First-principles data

K2RbCsSe6 [Cm] was studied in PET-OMat-S+D3(BJ) (machine-learned potential), where its heat of formation equals -0.83 eV/atom. Ti3TaSi4 [Pmmm] was studied in r²SCAN, where its heat of formation equals -0.45 eV/atom. Within LDA, C40 TaSi2 [P6222] (remark: doubtful: it includes the strain energy of another functional's geometry) is found to have a heat of formation of -0.56 eV/atom. In experiments on it, the formation enthalpy is -117 kJ/mol (298 K). ordered Sc0.75In0.25N [P2/c] was studied in TPSS (remark: doubtful: it includes the strain energy of another functional's geometry), where its heat of formation equals -1.43 eV/atom.